{"formula": "ordered Sc0.125Al0.875N", "sg": "Cm, #8", "case": "zinc atom occupying a scandium lattice site (Zn_{Sc}), ordered phase of the alloy", "xc": "HSE06", "remark": "not checked against measurements", "E_ZPL (electron capture, initial charge 0) [eV]": 4.27, "dFC (electron capture, initial charge state 0) [eV]": 0.68, "average phonon energy ⟨ħω⟩ for electron trapping at a defect of charge 0 [meV]": 72, "lower bound on the HR factor for electron capture at charge 0": 9.4, "classical nonradiative multiphonon (NMP) barrier for electron capture in charge state 0 [eV]": 4.77, "vertical emission energy for radiative electron capture by the 0 state [eV]": 3.59}
{"formula": "zincblende BP", "case": "molybdenum atom occupying a boron lattice site (Mo_{B})", "xc": "DD-RSH-CAM", "E_ZPL (electron capture, initial charge +1) [eV]": 1.15, "dFC (electron capture, initial charge state +1) [eV]": 0.12, "average phonon energy ⟨ħω⟩ for electron trapping at a defect of charge +1 [meV]": 66, "lower bound on the HR factor for electron capture at charge +1": 1.8, "classical nonradiative multiphonon (NMP) barrier for electron capture in charge state +1 [eV]": 2.16, "vertical emission energy for radiative electron capture by the +1 state [eV]": 1.03}
{"formula": "rutile SnO2", "sg": "P42/mnm", "case": "interstitial Pd", "xc": "DD-RSH-CAM", "remark": "a lower state may be missing; this method missed its lab check on levels", "zero-phonon line (ZPL) for hole capture at q = +2 [eV]": 2.11, "lattice relaxation energy for hole capture by the +2 charge state [eV]": 1.29, "average phonon energy for hole capture in charge state +2 [meV]": 53, "lower bound on the Huang–Rhys factor S for hole capture in charge state +2": 24.5, "ΔEb (classical, nonradiative hole capture, q = +2) [eV]": 0.13, "vertical emission energy for radiative hole capture by the +2 state [eV]": 0.82}
{"formula": "orthorhombic Ta3N5", "case": "lanthanum atom occupying a tantalum lattice site (La_{Ta}), occupying 8f with 6 N neighbours at an average 2.09 Å", "xc": "r²SCAN with HSE06 band edges", "zero-phonon line (ZPL) for hole capture at q = +3 [eV]": 1.15, "lattice relaxation energy for hole capture by the +3 charge state [eV]": 0.95, "average phonon energy for hole capture in charge state +3 [meV]": 85, "ΔEb (classical, nonradiative hole capture, q = +3) [eV]": 0.01}
{"formula": "Ge-I", "case": "phosphorus interstitial (P_{i})", "xc": "r²SCAN with HSE06 band edges", "remark": "an unsure finite-size correction; a lower state may be missing; a charge may not be stable; this method missed its lab check on levels", "E_ZPL (electron capture, initial charge +1) [eV]": 0.39, "dFC (electron capture, initial charge state +1) [eV]": 0.30, "average phonon energy ⟨ħω⟩ for electron trapping at a defect of charge +1 [meV]": 18, "lower bound on the HR factor for electron capture at charge +1": 16.3, "classical nonradiative multiphonon (NMP) barrier for electron capture in charge state +1 [eV]": 0.01}
{"formula": "4H-SiC", "sg": "P63mc, #186", "case": "calcium atom occupying a carbon lattice site (Ca_{C}), substitutional site 2b, coordination number 4 with Si ligands, mean bond length at the site 1.88 Å", "xc": "DD-RSH-CAM", "remark": "a charge may not be stable", "zero-phonon line (ZPL) for hole capture at q = +1 [eV]": 1.78, "lattice relaxation energy for hole capture by the +1 charge state [eV]": 0.35, "average phonon energy for hole capture in charge state +1 [meV]": 74, "lower bound on the Huang–Rhys factor S for hole capture in charge state +1": 4.7, "ΔEb (classical, nonradiative hole capture, q = +1) [eV]": 1.48, "vertical emission energy for radiative hole capture by the +1 state [eV]": 1.43}
{"formula": "zinc-blende CdS", "sg": "F-43m", "case": "interstitial Ti", "xc": "r²SCAN with HSE06 band edges", "remark": "a lower state may be missing; an unsure finite-size correction", "zero-phonon line (ZPL) for hole capture at q = +2 [eV]": 1.17, "lattice relaxation energy for hole capture by the +2 charge state [eV]": 0.65, "average phonon energy for hole capture in charge state +2 [meV]": 33, "lower bound on the Huang–Rhys factor S for hole capture in charge state +2": 19.8, "ΔEb (classical, nonradiative hole capture, q = +2) [eV]": 0.10, "emission bandwidth at 300 K for hole capture by a center of charge +2 [eV]": 0.46}
{"formula": "GeAsSe", "sg": "Pnna, #52", "case": "boron atom occupying a selenium lattice site (B_{Se})", "xc": "HSE06", "zero-phonon line (ZPL) for hole capture at q = -1 [eV]": 1.30, "lattice relaxation energy for hole capture by the -1 charge state [eV]": 0.21, "average phonon energy for hole capture in charge state -1 [meV]": 23, "lower bound on the Huang–Rhys factor S for hole capture in charge state -1": 9.4, "ΔEb (classical, nonradiative hole capture, q = -1) [eV]": 1.40, "vertical emission energy for radiative hole capture by the -1 state [eV]": 1.09}
{"formula": "α-Al2O3", "sg": "R-3c", "case": "Pt on Al's site", "xc": "r²SCAN with HSE06 band edges", "zero-phonon line (ZPL) for hole capture at q = 0 [eV]": 4.18, "lattice relaxation energy for hole capture by the 0 charge state [eV]": 1.47, "average phonon energy for hole capture in charge state 0 [meV]": 74, "lower bound on the Huang–Rhys factor S for hole capture in charge state 0": 20.0, "ΔEb (classical, nonradiative hole capture, q = 0) [eV]": 1.25, "emission bandwidth at 300 K for hole capture by a center of charge 0 [eV]": 0.82}
{"formula": "C", "sg": "Fd-3m, #227", "case": "substitutional calcium (Ca_{C})", "xc": "HSE06", "E_ZPL (electron capture, initial charge 0) [eV]": 2.92, "dFC (electron capture, initial charge state 0) [eV]": 0.32, "average phonon energy ⟨ħω⟩ for electron trapping at a defect of charge 0 [meV]": 92, "lower bound on the HR factor for electron capture at charge 0": 3.5, "classical nonradiative multiphonon (NMP) barrier for electron capture in charge state 0 [eV]": 5.20, "vertical emission energy for radiative electron capture by the 0 state [eV]": 2.59}
{"formula": "molybdenite (MoS2)", "sg": "P63/mmc, #194", "case": "hydrogen interstitial (H_{i})", "xc": "DD-RSH-CAM", "remark": "a charge may not be stable; not checked against measurements", "zero-phonon line (ZPL) for hole capture at q = 0 [eV]": 0.94, "lattice relaxation energy for hole capture by the 0 charge state [eV]": 0.66, "average phonon energy for hole capture in charge state 0 [meV]": 37, "lower bound on the Huang–Rhys factor S for hole capture in charge state 0": 18.0, "ΔEb (classical, nonradiative hole capture, q = 0) [eV]": 0.03}
{"formula": "CuAu-ordered Ga0.5Al0.5As", "case": "zirconium atom occupying an aluminum lattice site (Zr_{Al}), ordered phase of the alloy", "xc": "DD-RSH-CAM", "remark": "this method missed its lab check on levels", "zero-phonon line (ZPL) for hole capture at q = 0 [eV]": 1.28, "lattice relaxation energy for hole capture by the 0 charge state [eV]": 0.11, "vertical emission energy for radiative hole capture by the 0 state [eV]": 1.17, "emission bandwidth at 300 K for hole capture by a center of charge 0 [eV]": 0.18}
{"formula": "monoclinic As2Se3", "sg": "P21/c, #14", "case": "ruthenium interstitial (Ru_{i})", "xc": "r²SCAN+rVV10 with HSE06 band edges", "remark": "a lower state may be missing; a charge may not be stable", "E_ZPL (electron capture, initial charge +1) [eV]": 1.01, "dFC (electron capture, initial charge state +1) [eV]": 0.62}
{"formula": "HfSiO4", "sg": "I41/amd", "case": "Sn on Si's site", "xc": "r²SCAN with HSE06 band edges", "zero-phonon line (ZPL) for hole capture at q = -2 [eV]": 5.25, "lattice relaxation energy for hole capture by the -2 charge state [eV]": 1.45, "average phonon energy for hole capture in charge state -2 [meV]": 59, "lower bound on the Huang–Rhys factor S for hole capture in charge state -2": 24.5, "ΔEb (classical, nonradiative hole capture, q = -2) [eV]": 2.48, "emission bandwidth at 300 K for hole capture by a center of charge -2 [eV]": 0.77}
{"formula": "ordered PbZr0.5Ti0.5O3", "sg": "R3m, #160", "case": "copper atom occupying a titanium lattice site (Cu_{Ti})", "xc": "r²SCAN with HSE06 band edges", "remark": "this method missed its lab check on levels", "E_ZPL (electron capture, initial charge -1) [eV]": 2.40, "dFC (electron capture, initial charge state -1) [eV]": 0.90, "average phonon energy ⟨ħω⟩ for electron trapping at a defect of charge -1 [meV]": 64, "classical nonradiative multiphonon (NMP) barrier for electron capture in charge state -1 [eV]": 0.63, "emission FWHM at 300 K for electron capture in charge state -1 [eV]": 0.61}
{"formula": "ordered Ge0.25Si0.75", "sg": "P-4m2, #115", "case": "barium atom occupying a germanium lattice site (Ba_{Ge}), ordered phase of the alloy", "xc": "r²SCAN with HSE06 band edges", "remark": "this method missed its lab check on levels", "zero-phonon line (ZPL) for hole capture at q = -1 [eV]": 0.60, "lattice relaxation energy for hole capture by the -1 charge state [eV]": 0.09, "average phonon energy for hole capture in charge state -1 [meV]": 29, "lower bound on the Huang–Rhys factor S for hole capture in charge state -1": 3.1, "ΔEb (classical, nonradiative hole capture, q = -1) [eV]": 0.73, "emission bandwidth at 300 K for hole capture by a center of charge -1 [eV]": 0.17}
{"formula": "ordered In0.75Al0.25As", "sg": "P-43m, #215", "case": "titanium atom occupying an indium lattice site (Ti_{In}), ordered phase of the alloy", "xc": "DD-RSH-CAM", "remark": "this method missed its lab check on levels", "E_ZPL (electron capture, initial charge +1) [eV]": 0.98}
{"formula": "wurtzite AlN", "sg": "P63mc", "case": "Be on Al's site", "xc": "r²SCAN with HSE06 band edges + a polaron self-interaction correction", "remark": "this method missed its lab check on levels", "E_ZPL (electron capture, initial charge 0) [eV]": 4.32, "dFC (electron capture, initial charge state 0) [eV]": 1.13, "average phonon energy ⟨ħω⟩ for electron trapping at a defect of charge 0 [meV]": 64, "lower bound on the HR factor for electron capture at charge 0": 17.5, "classical nonradiative multiphonon (NMP) barrier for electron capture in charge state 0 [eV]": 2.25, "emission FWHM at 300 K for electron capture in charge state 0 [eV]": 0.69}
{"formula": "monoclinic ZrO2", "case": "fluorine atom occupying an oxygen lattice site (F_{O}), 4e Wyckoff site with mixed coordination by zirconium (3) and oxygen (1), ⟨d⟩ = 2.21 Å over all neighbours", "xc": "DD-RSH-CAM", "remark": "this method missed its lab check on levels", "zero-phonon line (ZPL) for hole capture at q = 0 [eV]": 5.84, "lattice relaxation energy for hole capture by the 0 charge state [eV]": 0.94, "average phonon energy for hole capture in charge state 0 [meV]": 71, "lower bound on the Huang–Rhys factor S for hole capture in charge state 0": 13.3, "ΔEb (classical, nonradiative hole capture, q = 0) [eV]": 6.41, "vertical emission energy for radiative hole capture by the 0 state [eV]": 4.90}
{"formula": "h-BN", "sg": "P63/mmc, #194", "case": "silicon interstitial (Si_{i})", "xc": "DD-RSH-CAM", "remark": "a lower state may be missing; a charge may not be stable; this method missed its lab check on levels", "E_ZPL (electron capture, initial charge +1) [eV]": 3.37, "dFC (electron capture, initial charge state +1) [eV]": 1.50, "average phonon energy ⟨ħω⟩ for electron trapping at a defect of charge +1 [meV]": 61, "classical nonradiative multiphonon (NMP) barrier for electron capture in charge state +1 [eV]": 0.58, "vertical emission energy for radiative electron capture by the +1 state [eV]": 1.87, "emission FWHM at 300 K for electron capture in charge state +1 [eV]": 0.78}
{"formula": "rhombohedral GeTe", "case": "cobalt atom occupying a germanium lattice site (Co_{Ge})", "xc": "HSE06", "remark": "this method missed its lab check on levels", "E_ZPL (electron capture, initial charge 0) [eV]": 0.53, "dFC (electron capture, initial charge state 0) [eV]": 0.10, "vertical emission energy for radiative electron capture by the 0 state [eV]": 0.43, "emission FWHM at 300 K for electron capture in charge state 0 [eV]": 0.17}
{"formula": "monoclinic HfO2", "case": "vanadium atom occupying a hafnium lattice site", "xc": "HSE06", "remark": "this method missed its lab check on levels", "E_ZPL (electron capture, initial charge 0) [eV]": 3.25, "dFC (electron capture, initial charge state 0) [eV]": 1.13, "average phonon energy ⟨ħω⟩ for electron trapping at a defect of charge 0 [meV]": 80, "lower bound on the HR factor for electron capture at charge 0": 14.3, "classical nonradiative multiphonon (NMP) barrier for electron capture in charge state 0 [eV]": 0.98, "vertical emission energy for radiative electron capture by the 0 state [eV]": 2.11}
{"formula": "wurtzite GaN", "case": "boron atom occupying a nitrogen lattice site (B_{N})", "xc": "r²SCAN with HSE06 band edges", "zero-phonon line (ZPL) for hole capture at q = -1 [eV]": 1.79, "lattice relaxation energy for hole capture by the -1 charge state [eV]": 0.51, "average phonon energy for hole capture in charge state -1 [meV]": 49, "lower bound on the Huang–Rhys factor S for hole capture in charge state -1": 10.2, "ΔEb (classical, nonradiative hole capture, q = -1) [eV]": 0.81, "emission bandwidth at 300 K for hole capture by a center of charge -1 [eV]": 0.43}
{"formula": "α-Si3N4", "sg": "P31c, #159", "case": "manganese interstitial (Mn_{i})", "xc": "DD-RSH-CAM", "remark": "a lower state may be missing; this method missed its lab check on levels", "zero-phonon line (ZPL) for hole capture at q = +1 [eV]": 4.90, "lattice relaxation energy for hole capture by the +1 charge state [eV]": 0.74, "average phonon energy for hole capture in charge state +1 [meV]": 80, "lower bound on the Huang–Rhys factor S for hole capture in charge state +1": 9.2, "ΔEb (classical, nonradiative hole capture, q = +1) [eV]": 5.90, "vertical emission energy for radiative hole capture by the +1 state [eV]": 4.17}
{"formula": "tetragonal BaTiO3", "sg": "P4mm", "case": "As on Ba's site", "xc": "HSE06", "remark": "the perfect host is probably unstable at 0 K", "E_ZPL (electron capture, initial charge +2) [eV]": 2.68, "dFC (electron capture, initial charge state +2) [eV]": 1.62, "average phonon energy ⟨ħω⟩ for electron trapping at a defect of charge +2 [meV]": 63, "classical nonradiative multiphonon (NMP) barrier for electron capture in charge state +2 [eV]": 0.17, "vertical emission energy for radiative electron capture by the +2 state [eV]": 1.06, "emission FWHM at 300 K for electron capture in charge state +2 [eV]": 0.82}
{"formula": "cristobalite-like GeSe2", "sg": "I-42d, #122", "case": "oxygen interstitial (O_{i})", "xc": "r²SCAN+rVV10 with HSE06 band edges", "remark": "a lower state may be missing", "zero-phonon line (ZPL) for hole capture at q = -2 [eV]": 1.62, "lattice relaxation energy for hole capture by the -2 charge state [eV]": 0.98, "emission bandwidth at 300 K for hole capture by a center of charge -2 [eV]": 0.53}
{"formula": "zincblende AlP", "case": "iron atom occupying an aluminum lattice site (Fe_{Al})", "xc": "r²SCAN with HSE06 band edges", "remark": "this method missed its lab check on levels", "zero-phonon line (ZPL) for hole capture at q = -1 [eV]": 1.54, "lattice relaxation energy for hole capture by the -1 charge state [eV]": 0.12, "emission bandwidth at 300 K for hole capture by a center of charge -1 [eV]": 0.18}
{"formula": "anatase TiO2", "sg": "I41/amd, #141", "case": "cerium atom occupying a titanium lattice site (Ce_{Ti})", "xc": "r²SCAN with HSE06 band edges", "remark": "the carriers may be the host's own; a charge may not be stable; not checked against measurements", "E_ZPL (electron capture, initial charge +2) [eV]": 2.73, "dFC (electron capture, initial charge state +2) [eV]": 2.82, "average phonon energy ⟨ħω⟩ for electron trapping at a defect of charge +2 [meV]": 19, "lower bound on the HR factor for electron capture at charge +2": 149.5, "classical nonradiative multiphonon (NMP) barrier for electron capture in charge state +2 [eV]": 0.00}
{"formula": "yttrium aluminum garnet (Al5Y3O12)", "case": "molybdenum atom occupying an aluminum lattice site (Mo_{Al}), Wyckoff 16a site, 6-fold coordinated by O, mean neighbour distance 1.92 Å", "xc": "HSE06", "zero-phonon line (ZPL) for hole capture at q = 0 [eV]": 3.51, "lattice relaxation energy for hole capture by the 0 charge state [eV]": 1.07, "average phonon energy for hole capture in charge state 0 [meV]": 80, "lower bound on the Huang–Rhys factor S for hole capture in charge state 0": 13.4, "ΔEb (classical, nonradiative hole capture, q = 0) [eV]": 1.40, "vertical emission energy for radiative hole capture by the 0 state [eV]": 2.44}
{"formula": "InAl7N8", "sg": "Cm", "case": "K on Al's site, an ordered alloy, on the 2a site with 4 N neighbours at a mean 1.91 Å", "xc": "r²SCAN with HSE06 band edges + a polaron self-interaction correction", "remark": "a lower state may be missing", "E_ZPL (electron capture, initial charge -1) [eV]": 2.22, "dFC (electron capture, initial charge state -1) [eV]": 0.70, "average phonon energy ⟨ħω⟩ for electron trapping at a defect of charge -1 [meV]": 69, "lower bound on the HR factor for electron capture at charge -1": 10.1, "classical nonradiative multiphonon (NMP) barrier for electron capture in charge state -1 [eV]": 0.83, "emission FWHM at 300 K for electron capture in charge state -1 [eV]": 0.55}
{"formula": "zeta-Nb2O5", "case": "sulfur atom occupying an oxygen lattice site (S_{O}), occupying 8f with 2 Nb neighbours at an average 1.94 Å", "xc": "r²SCAN with HSE06 band edges", "zero-phonon line (ZPL) for hole capture at q = +4 [eV]": 2.09, "lattice relaxation energy for hole capture by the +4 charge state [eV]": 1.32, "average phonon energy for hole capture in charge state +4 [meV]": 71, "ΔEb (classical, nonradiative hole capture, q = +4) [eV]": 0.11, "emission bandwidth at 300 K for hole capture by a center of charge +4 [eV]": 0.77}
{"formula": "Si2ON2", "sg": "Cmc21, #36", "case": "rhenium atom occupying a silicon lattice site (Re_{Si})", "xc": "DD-RSH-CAM", "E_ZPL (electron capture, initial charge +1) [eV]": 4.52, "dFC (electron capture, initial charge state +1) [eV]": 0.83, "average phonon energy ⟨ħω⟩ for electron trapping at a defect of charge +1 [meV]": 114, "lower bound on the HR factor for electron capture at charge +1": 7.3, "classical nonradiative multiphonon (NMP) barrier for electron capture in charge state +1 [eV]": 4.08, "vertical emission energy for radiative electron capture by the +1 state [eV]": 3.69}